DFT results

formula & symmetry & system & theory & remark & electron work function [eV] \\
\hline
intermetallic Pt$_{8}$Al & - & (100)-cut slab, about 8 Å thick ({110} on the underlying cubic axes), with Ni for the outermost Pt & r2SCAN meta-GGA & - & 4.16 \\
Ba3LaO4 & Pmn21 & (010) surface, 7.6 Å film & HSE06 hybrid DFT & - & 2.72 \\
Y2ZnAl & Fm-3m & (110) surface, 10.0 Å film & mBEEF & - & 3.68 \\
tetragonal intermetallic MoCo$_{2}$Al & P4/mmm & (110) surface plane, 5.7 Å film & MS1 & - & 4.60 \\
hexagonal intermetallic BaMg$_{3}$ & P6$_{3}$/mmc & (0001) surface plane, 8.0 Å film & optPBE-vdW & - & 2.68 \\
YbAuSb & P63mc & (10-10) surface, 12.1 Å film & r2SCAN+D4+SOC & doubtful & 4.26 \\
orthorhombic titanium iridium oxide (TiIrO$_{4}$) & Pmn2$_{1}$ & (100) surface plane, 9.2 Å film & DFT (PBEsol) & - & 5.24 \\
SrAl & R-3m & (11-20) surface, 6.7 Å film & r2SCAN meta-GGA & - & 3.11 \\